Computed values

[r²SCAN] europium magnesium silicide (EuMgSi) (space group Pnma): NN Mg–Si separation = 2.75 Å, NN Eu–Si separation = 3.16 Å
[r²SCAN] Ni6RuCu (space group P4/mmm): NN Ni–Cu separation = 2.48 Å, shortest Ni–Ni distance = 2.48 Å, NN Ni–Ru separation = 2.52 Å
[r2SCAN+rVV10] TlSnSbBr6 (space group P4_2nm): NN Sb–Br separation = 2.78 Å, NN Sn–Br separation = 2.90 Å, NN Tl–Br separation = 3.22 Å
[r²SCAN] rubidium chromium hydride (Rb3CrH6) (space group Fm-3m): NN Cr–H separation = 1.74 Å, NN Rb–H separation = 2.67 Å
[r²SCAN] barium aluminum fluoride (Ba3AlF9) (space group Pnma): NN Al–F separation = 1.78 Å, NN Ba–F separation = 2.51 Å
[r²SCAN] zirconium copper silicide (Zr3Cu2Si4) (space group C2/m): NN Cu–Si separation = 2.27 Å, NN Zr–Si separation = 2.70 Å
[r2SCAN+rVV10] AgAuTe2Se2 (space group P2/c): NN Au–Se separation = 2.52 Å, NN Te–Se separation = 2.60 Å, NN Ag–Te separation = 2.73 Å
[r²SCAN] potassium thallium zinc fluoride (K2TlZn2F7) (space group I4/mmm): NN Zn–F separation = 2.00 Å, NN K–F separation = 2.61 Å, NN Tl–F separation = 2.89 Å